1. ScGaAl2P4 (space group P4/mmm), (110) surface plane, film thickness 12.9 Å: r2SCAN+rVV10 work function φ 4.66 eV
2. RuCoAl2 (space group P4/mmm), (110) surface, 8.2 Å film: DFT (LDA) near-Fermi-level density of states (DOS, window half-width ≈ 0.2 eV) 0.976 states/eV per atom